1. ordered Ba$_{0.5}$Sr$_{0.5}$TiO$_{3}$ (P4/mmm, No. 123), -0.75% uniaxial strain along [001]: DFT-PBE mean lateral strain ε$_{lat}$ 0.191 %
2. BiSb (P2/m, No. 10): DFT-PBEsol cell volume per atom 32.3 Å^3/atom
3. ordered GeS$_{0.25}$Se$_{0.5}$Te$_{0.25}$ (Pm, No. 6): rev-vdW-DF2 (remark: doubtful) effective mass of electrons 0.23 m_e
4. bcc Cr: DFT (r2SCAN) C$_{44}$ 98.82 GPa, Hill-averaged Poisson ratio 0.299, polycrystalline longitudinal sound velocity 7.740 km s⁻¹, transverse elastic wave velocity in the polycrystal 4.144 km s⁻¹, θ$_{D}$^el 615.7 K [measured: C44 99 GPa (bcc, 298 K), Poisson's ratio 0.21 (isotropic), longitudinal speed of sound 6.612 km/s (298 K, quasi-isotropic), transverse speed of sound 4005 m/s (293 K), Debye temperature 630 K (low-temperature value)]
5. VMo$_{2}$WS$_{8}$ (Imm2, No. 44): PBE+rVV10L (remark: doubtful: it includes the strain energy of another functional's geometry) formation energy -0.94 eV atom⁻¹
6. As$_{2}$Te$_{3}$, freestanding sheet, +1.5% uniaxial strain along a shortest lattice vector: hybrid DFT (HSE06) ionization energy 5.06 eV
7. BaCdSnH2 (P3m1): DFT-PBEsol (remark: doubtful: differences from other cells or methods may come from unequal k-meshes, smearings or other settings) C$_{44}$ 34.88 GPa
8. TiTa$_{3}$Si$_{8}$ (C222, No. 21), +2.4% uniaxial strain along [010]: DFT (LDA) calculated band-gap energy 0.00 eV
9. ilmenite-type SnMgO$_{3}$ (R$\bar{3}$, No. 148): rev-vdW-DF2 calculated smallest valence-to-conduction band gap at the same k-point 2.761 eV
10. ordered Ca$_{0.5}$Sr$_{0.5}$SnSe$_{3}$ (Fm$\bar{3}$m, No. 225): vdW-DF (remark: doubtful: it includes the strain energy of another functional's geometry) E − E(Imm2) 272.0 meV per atom
11. ordered Sn$_{0.5}$Ge$_{2}$Si$_{0.5}$N$_{4}$ (C2/m, No. 12), +2.4% biaxial strain in the (010) plane: HSE06@PBE calculated band-gap energy 1.75 eV
12. TaPb$_{2}$LaO$_{6}$ (C2/m, No. 12), +3% biaxial strain in the (001) plane, other dimensions held: DFT-PBEsol effective mass of electrons 0.36 m_e
13. TiS (P$\bar{6}$m2, No. 187): BLYP ⟨v$_{F}$⟩ 2.365 10⁵ m/s
14. HfSiC2 (P63mc): SevenNet-l3i5+D3(BJ) (machine-learned potential) bulk modulus K 165 GPa
15. ZnNiMn$_{2}$ (P4/mmm, No. 123): r²SCAN+rVV10 calculated band-gap energy 0.00 eV
16. HgMoCs$_{2}$F$_{6}$ (Fm$\bar{3}$m, No. 225): DFT-PBE net magnetic moment μ 0.20 μ_B/atom